Calculated properties

With r2SCAN+rVV10, we obtain for one bromine atom on suspended defect-free monolayer 1H-MoS2 (remark: bonds of the sheet break open; new bonds form within the sheet; the top may be in a higher spin state; the atom probably desorbs more easily than it passes) a ΔE_ZPE for permeation through the sheet, starting from the adsorption site of 0.02 eV.
With r2SCAN+rVV10, we obtain for one sulfur atom on free-standing monolayer hexagonal BN with a B monovacancy whose 3 surrounding atoms are replaced by O (remark: bonds of the sheet break open; the atom probably desorbs more easily than it passes) a ΔE_ZPE for permeation through the sheet, starting from the adsorption site of 0.02 eV.
Calculations on one B atom on free-standing monolayer 1H-WS2 with one S vacancy in the upper face with r2SCAN+rVV10 (remark: bonds of the sheet break open; only between two bound sites, not for getting free) yield a zero-point correction to the barrier to pass through the sheet from where it lands (from above) of -0.01 eV.